First-principles data

PBE+D3 predicts that rhombohedral ZnAl in R-3m (remark: doubtful: the result may have an error that comes from the set-up or the analysis; without LO-TO splitting) has a top optical phonon of 284 cm⁻¹.

rev-vdW-DF2 predicts that tetra-auricupride (AuCu) ((001) in-plane biaxial strain of +1%) (remark: without LO-TO splitting) has a top optical phonon of 202 cm⁻¹.